First-principles data

CsK2BiF6 (space group R3), pressure: 6 GPa | DFT-PBEsol | lowest q = 0 optical phonon frequency ν_opt (minus sign if imaginary): 71.86 cm^-1 | direction-averaged optical dielectric constant: 2.530 | n∞ (orientational average): 1.591 | double refraction (ne − no): -0.024
ZrNi5 (space group Cmmm), on the lattice of TiNi5 | MACE-MPA-0 (machine-learned potential) | lowest q = 0 optical phonon frequency ν_opt (minus sign if imaginary): 139.2 cm^-1
Sr3PBr3 (space group Pm-3m) | SG4 | lowest q = 0 optical phonon frequency ν_opt (minus sign if imaginary): 27.21 cm^-1 | direction-averaged optical dielectric constant: 4.867 | n∞ (orientational average): 2.206 | double refraction (ne − no): 0.000
stannic oxide (space group C2/m) | DFT-PBEsol | lowest q = 0 optical phonon frequency ν_opt (minus sign if imaginary): 113.7 cm^-1 | direction-averaged optical dielectric constant: 4.067 | n∞ (orientational average): 2.017; vs experimental value: SnO2 (P42/mnm): electronic permittivity 4.1 (approximate value); SnO2 (tetragonal, P42/mnm): refractive index 1.997 (293 K)
chalcopyrite zinc tin arsenide, ε_[001] = -2.4%, uniaxial | DFT-HSE06 | lowest q = 0 optical phonon frequency ν_opt (minus sign if imaginary): 65.31 cm^-1
Ca3Cd2Cu2As4 (space group P-3m1), -1.5% biaxial strain in the (11-20) plane | DFT-PBEsol | lowest q = 0 optical phonon frequency ν_opt (minus sign if imaginary): 50.07 cm^-1
BaAu3Ga2 (space group P6/mmm) | DFT-PBEsol | lowest q = 0 optical phonon frequency ν_opt (minus sign if imaginary): 35.46 cm^-1 | ρph(300 K) in the ab plane: 67.68 μΩ·cm | phonon-limited electrical resistivity ρc at room temperature: 24.84 μΩ·cm | λep: 1.137 | average distance an electron travels between collisions at room temperature: 2.977 nm
rock-salt CaO (space group Fm-3m), -1.6% biaxial strain in the (111) plane | r²SCAN+D3(BJ)-ATM | lowest q = 0 optical phonon frequency ν_opt (minus sign if imaginary): 305.2 cm^-1 | direction-averaged optical dielectric constant: 3.541 | n∞ (orientational average): 1.882 | double refraction (ne − no): 0.012; vs experimental value: unstrained CaO (lime, Fm-3m): refractive index 1.838 (at 589 nm); unstrained CaO (rock-salt, Fm-3m): electronic permittivity 3.3
magnesium metaborate (space group Cccm) | DFT-PBEsol | lowest q = 0 optical phonon frequency ν_opt (minus sign if imaginary): 88.82 cm^-1 | direction-averaged optical dielectric constant: 2.997 | n∞ (orientational average): 1.731; vs experimental value: MgB2O4 (phase not stated): refractive index 1.605 (at 589 nm, least principal value)
silver dicyanamide (space group Pnma) | DFT-r2SCAN | lowest q = 0 optical phonon frequency ν_opt (minus sign if imaginary): -42.92 cm^-1 | direction-averaged optical dielectric constant: 3.432 | n∞ (orientational average): 1.853
In6ZnGeN8 (space group P-42m) | DFT-PBEsol | lowest q = 0 optical phonon frequency ν_opt (minus sign if imaginary): 88.52 cm^-1
NiGe (space group P213) | HSEsol | lowest q = 0 optical phonon frequency ν_opt (minus sign if imaginary): 82.23 cm^-1